DFT results

Task: estimate the LDA result for Cl4 Cu1 Ga1 (space group I-4, no. 82) (remark: doubtful: it includes the strain energy of another functional's geometry).
Answer: formation energy -1.05 eV per atom

Task: estimate the vdW-DF-cx result for Cs2RbIrCl6 (space group Fm-3m).
Answer: formation energy -1.84 eV per atom

Q: What does rev-vdW-DF2 give for antimony sulfochloride (SbSCl) (space group P3m1, no. 156)?
A: The formation energy is -0.63 eV per atom.

Q: What does r2SCAN+D3(BJ)-ATM give for ordered MgS<sub>0.8</sub>Te<sub>0.2</sub> (space group R3m, no. 160)?
A: The formation energy is -1.53 eV per atom.

Task: estimate the LDA result for Ag1 K1 Te1 (space group P-6m2, no. 187).
Answer: formation energy -0.59 eV per atom

Q: What does r²SCAN give for KRhSe2 (space group P-3m1)?
A: The formation energy is -0.87 eV per atom.

Q: What does SCAN give for Cs2 Se3 Sn1 (space group Cmcm, no. 63) (remark: doubtful: it includes the strain energy of another functional's geometry)?
A: The formation energy is -1.01 eV per atom.

Task: estimate the AM05 result for Cu2 La1 O4 Sc1 (space group P-3m1, no. 164).
Answer: formation energy -2.17 eV per atom

Q: What does r²SCAN give for Ag2 Ca1 S4 Si1 (space group I-42m, no. 121)?
A: The formation energy is -0.95 eV per atom.

Q: What does MACE-MPA-0 (machine-learned potential) give for K2AcLaTe4 (space group P2/m)?
A: The formation energy is -1.53 eV per atom.

Task: estimate the PET-OMAD-S (machine-learned potential) result for Mg1 Pb4 S1 Se1 Te3 (space group Cm, no. 8).
Answer: formation energy -0.53 eV per atom

Q: What does HSE give for Al4 Sc5 Y1 (space group P4/mmm, no. 123)?
A: The formation energy is -0.40 eV per atom.

When GeSe (Pnma) is measured, the formation enthalpy is -0.261 eV/atom (298.15 K, fluorine combustion calorimetry).
Q: What does PET-OMat-S (machine-learned potential) give for hexagonal germanium selenide (remark: doubtful: it includes the strain energy of another functional's geometry)?
A: The formation energy is -0.24 eV per atom.

Q: What does HSE give for Al5 As3 Ga1 Sb3 (space group P3m1, no. 156) (remark: doubtful: it includes the strain energy of another functional's geometry)?
A: The formation energy is -0.39 eV per atom.

Q: What does BEEF-vdW give for MgHfPd (space group P4/nmm)?
A: The formation energy is -0.52 eV per atom.

Q: What does r²SCAN give for Ge4 Nb1 V4 (space group I4/m, no. 87)?
A: The formation energy is 0.06 eV per atom.

Q: What does r²SCAN give for ordered YSb<sub>0.2</sub>P<sub>0.8</sub> (space group Immm, no. 71)?
A: The formation energy is -1.75 eV per atom.

Q: What does r²SCAN give for Be1 Cd2 Se1 Te2 (space group P3m1, no. 156)?
A: The formation energy is -0.56 eV per atom.

Task: estimate the HSE result for LaAg3Al2 (space group Cmmm).
Answer: formation energy -0.37 eV per atom

Q: What does GGA-PBEsol give for Cu1 Mg1 Pt6 (space group Fm-3m, no. 225)?
A: The formation energy is -0.33 eV per atom.

Q: What does LDA give for Mo1 Rh2 Zn1 (space group I4/mmm, no. 139) (remark: doubtful: it includes the strain energy of another functional's geometry)?
A: The formation energy is -0.22 eV per atom.

Experiment gives NiAl (Pm-3m) a formation enthalpy of -28.3 kcal/mol (CsCl type, 298 K).
Task: estimate the LDA result for B2 NiAl (space group Pm-3m).
Answer: formation energy -0.69 eV per atom

Task: estimate the MACE-MPA-0 (machine-learned potential) result for PbPtO4 (space group Cmmm).
Answer: formation energy -0.79 eV per atom

Q: What does PBEsol+D3(BJ) give for Ag2 Ge1 Hg1 S4 (space group I-42m, no. 121) (remark: doubtful: it includes the strain energy of another functional's geometry)?
A: The formation energy is -0.27 eV per atom.

As measured, SnO2 (P42/mnm) has a formation enthalpy of -590 kJ/mol, or -2.04 eV/atom.
Q: What does optB88-vdW give for SnO2 (space group Pnma) (remark: doubtful: it includes the strain energy of another functional's geometry)?
A: The formation energy is -1.78 eV per atom.

Q: What does PET-MAD-S 1.6 (machine-learned potential) give for Pb7 S2 Se1 Te4 (space group R3m, no. 160)?
A: The formation energy is -0.58 eV per atom.

Q: What does GGA-PBEsol give for Ir1 Rh2 Ti3 (space group P4/mmm, no. 123)?
A: The formation energy is -0.78 eV per atom.

Task: estimate the BEEF-vdW result for Cd3 Hg1 S3 Se1 (space group R3m, no. 160).
Answer: formation energy -0.51 eV per atom

Task: estimate the r²SCAN result for LaAuZn2 (space group R3m).
Answer: formation energy -0.49 eV per atom

Q: What does MACE-MPA-0 (machine-learned potential) give for Mg2Y2Cu2AsP3 (space group Cm)?
A: The formation energy is -0.88 eV per atom.

Task: estimate the GGA-PBEsol result for Cs1 Ge2 K1 Pd1 (space group P-6m2, no. 187).
Answer: formation energy -0.04 eV per atom

Q: What does GGA-PBEsol give for Y3InS (space group Pm-3m)?
A: The formation energy is -1.00 eV per atom.